First-principles data

## vacant O site in amorphous In–Ga oxide (In:Ga = 3:1), sample #8 (180 atoms), Fermi level at the CBM, relative to ½O2
HISS results
remark: a learned potential made the glass; not checked against measurements; corrected for the glass's own relaxation
formation energy at the most stable site (charge +2): 1.98 eV

## amorphous oxide with a metal composition of In:Ga:Zn = 1:3:2, Ga atom (neighbours O at 1.83, 1.85 and 1.86 Å; nearest metal Ga at 3.02 Å; 1.81 Å from the defect) at an O vacancy (charge +1; the missing O was bonded to 2 Ga and 1 Zn; nearest metals Ga at 1.8 Å, Ga at 1.9 Å, Zn at 2.7 Å, Ga at 3.5 Å and Zn at 3.6 Å)
HSE06 on r2SCAN geometries results
remark: not checked against measurements; a learned potential made the glass; this method's Ga and In couplings were 30 to 70% too small in two measured radicals; the isotropic part lacks core polarization; this form is never the stable one in HSE06
isotropic ⁶⁹Ga hyperfine coupling: 808 MHz
principal ⁶⁹Ga hyperfine value (smallest in size): 754 MHz
principal ⁶⁹Ga hyperfine value (middle in size): 756 MHz
principal ⁶⁹Ga hyperfine value (largest in size): 914 MHz

## substitutional La_Al in the TiN(001)-electrode/a-Al2O3/TiN(001)-electrode stack, 3.0 Å from the electrode's outermost atomic layer at interface 1, bonded to 4 O, 8.6×10¹³ cm⁻²
LAK results
remark: one site in one model
number of Bader electrons that the electrode gains from the defect: 0.00
Bader charge of the La atom: 2.13 e

## α-cristobalite SiO2(101) with 4.9 single silanols per nm², reaction O-H* + GeMe4 → O-GeMe3* + CH4 (first ligand exchange), 1.63 nm² cell
transition-state theory on HSE06-D3(BJ)//r2SCAN+rVV10 with a CCSD(T) cluster correction results
remark: r2SCAN+rVV10 missed its lab check on barriers
log10 of the rate of crossing the barrier in s⁻¹ (from the gas at 1 Torr, per free site, 100 °C): -17.8
log10 of the rate of crossing the barrier in s⁻¹ (from the gas at 1 Torr, per free site, 200 °C): -13.8
log10 of the rate of crossing the barrier in s⁻¹ (from the gas at 1 Torr, per free site, 300 °C): -11.1
log10 of the rate of crossing the barrier in s⁻¹ (from the gas at 1 Torr, per free site, 400 °C): -9.3
log10 of the rate constant of crossing the barrier in s⁻¹ (from the adsorbed state, 100 °C): -13.2
log10 of the rate constant of crossing the barrier in s⁻¹ (from the adsorbed state, 200 °C): -7.9

## rutile-type TiO2 with 1 Zr substituted for Ti per 8 formula units, (110) film clamped to the lattice of RuO2, space group C2, the ideal rutile cell's axes a ≤ b, single domain at 0 K and fixed strain
LDA results
remark: the same calculation in r2SCAN+rVV10 missed its lab check; functionals give different space groups; for one orientation of the dopants; the cell is polar, so this may be a frozen ferroelectric's response; undoped rutile TiO2 comes out much too soft
lowest principal static permittivity: 179
middle principal static permittivity: 202
highest principal static permittivity: 560

## Nb_Ga at the 180° (10-10) domain wall in wurtzite GaN, IDB* boundary (zigzag), defect carrying charge +2, sheet density of one defect per 99 Å²
r2SCAN on r2SCAN+rVV10 geometries results
remark: not checked against measurements; uncorrected for its images' field, which can attract the wall
binding energy to the wall (positive if they attract): 0.200 eV
size of its energy difference between the two domains: 0.000 eV

## the reaction SiH2Cl* → SiHCl* + H* on Si-terminated hexagonal MoSi2(10-11)
harmonic transition-state theory on RPBE//rev-vdW-DF2 results
remark: a pose with a barely broken bond is lower; no saddle, as the path falls straight to the products
log10 of the forward rate constant in s⁻¹ (200 °C): 12.4
log10 of the forward rate constant in s⁻¹ (300 °C): 12.3
log10 of the forward rate constant in s⁻¹ (400 °C): 12.3

## Mo (Im-3m), free-standing 1.78 nm thick (110) film, 8 atomic layers, with 7.1 H atoms/nm² adsorbed in an ordered layer on the top face, 300 K, current along [001]
r²SCAN results
remark: not checked against measurements
ballistic conductance per width: 26.9 G₀/nm
ballistic conductance per cross-sectional area: 1.17 ×10¹⁵ S/m²
ratio to the bulk's ballistic conductance per area: 0.949
ratio to the bulk's conductivity (at the same constant relaxation time): 0.735
ratio to the clean film's ballistic conductance (along the same crystal direction): 0.871